First-principles data

With r²SCAN, we obtain for hexagonal Cu6GeTaS8 (P63mc) a formation energy of -0.6 eV/atom.
Calculations on monoclinic C6H13CdNO9 (P21) with r²SCAN+rVV10 yield a formation energy of -0.8 eV/atom.
With r²SCAN, we obtain for rhombohedral K2CuAl3F12 (R-3m) a formation energy of -3.4 eV/atom.
With r²SCAN, we obtain for monoclinic Ca8Rh2Cu (Cm) a formation energy of -0.2 eV/atom.
Calculations on orthorhombic Y4SbP2 (Cmcm) with r²SCAN+rVV10 yield a formation energy of -1.5 eV/atom.
With r²SCAN, we obtain for Sc4GeC2 (Cmcm) a formation energy of -0.7 eV/atom.
With r²SCAN, we obtain for tetragonal CrNi5Zn4 (P4/mmm) a formation energy of -0.2 eV/atom.
With r²SCAN, we obtain for monoclinic Sc2Pt2Zn3 (C2/m) a formation energy of -0.8 eV/atom.